When AgSb₂ (silver antimonide) (P3̄m1) is calculated with r2SCAN+rVV10, the unscreened free-carrier plasma energy ħω_p is 7.30 eV, the minimum Drude plasma frequency over polarization directions is 6.91 eV, the lowest plasmon frequency is 6.43 eV, the −ε1/ε2 at 633 nm is 0.45, the fraction of incident sunlight absorbed by an opaque specimen is 26 % and the luminous transmittance T_lum for a 10 nm thin film is 9 %.
We ran r2SCAN with spin–orbit coupling on RbNa₃Ag₂Sb₂ (rubidium sodium silver antimonide) (Pm) and found that its SOC-induced valence-band spin splitting is 6 meV, its valence-band spin-splitting strength αv is 0.27 eV Å, its conduction-band spin splitting is 0.00 meV and its conduction band spin splitting parameter αc is 0.10 eV Å.